Simulation summary

[r²SCAN] CoFeP in Pnma: density = 7.50 g/cm3, signed distance to the hull of all other phases (positive above) = -30 meV atom⁻¹, energy of cohesion = 4.69 eV per atom, density of states at the Fermi energy = 0.25 per eV per atom
[r²SCAN] As4Ti3Zr in P3m1: density = 6.14 g/cm3, signed distance to the hull of all other phases (positive above) = 9 meV atom⁻¹, energy of cohesion = 5.02 eV per atom, density of states at the Fermi energy = 0.44 per eV per atom
[GGA-PBEsol] H4HfNb2 in I41/a: density = 9.31 g/cm3, signed distance to the hull of all other phases (positive above) = 52 meV atom⁻¹, density of states at the Fermi energy = 0.43 per eV per atom
[r²SCAN] antiperovskite AuORb3 in Pm-3m: density = 4.66 g/cm3, signed distance to the hull of all other phases (positive above) = 20 meV atom⁻¹, energy of cohesion = 2.45 eV per atom
[r²SCAN] Li8NNaSe3 in Pm-3m: density = 2.81 g/cm3, signed distance to the hull of all other phases (positive above) = 16 meV atom⁻¹, energy of cohesion = 3.10 eV per atom
[r2SCAN+U] SrCoF6 in R-3m: density = 4.45 g/cm3, signed distance to the hull of all other phases (positive above) = -89 meV atom⁻¹
[vdW-DF-cx] Ge2Se3 in R-3m: density = 5.84 g/cm3, signed distance to the hull of all other phases (positive above) = 2 meV atom⁻¹, density of states at the Fermi energy = 0.45 per eV per atom
[r²SCAN] AlCu4Zn in P3m1: density = 7.84 g/cm3, signed distance to the hull of all other phases (positive above) = 24 meV atom⁻¹, energy of cohesion = 3.59 eV per atom, density of states at the Fermi energy = 0.26 per eV per atom
[r²SCAN] CoNb2O6 in P42/mnm: density = 5.52 g/cm3, signed distance to the hull of all other phases (positive above) = 21 meV atom⁻¹, energy of cohesion = 6.37 eV per atom; vs expt.: CoNb2O6 (Pbcn): density 5.56 g/cm³
[r²SCAN] InReZr2 in Fm-3m: density = 10.14 g/cm3, signed distance to the hull of all other phases (positive above) = 156 meV atom⁻¹, energy of cohesion = 5.58 eV per atom, density of states at the Fermi energy = 0.40 per eV per atom
[r²SCAN] Mg3MnTe4 in Pmn21: density = 3.97 g/cm3, signed distance to the hull of all other phases (positive above) = 11 meV atom⁻¹, energy of cohesion = 3.12 eV per atom
[r²SCAN] N3O9Y in R3: density = 1.90 g/cm3, signed distance to the hull of all other phases (positive above) = 18 meV atom⁻¹, energy of cohesion = 4.40 eV per atom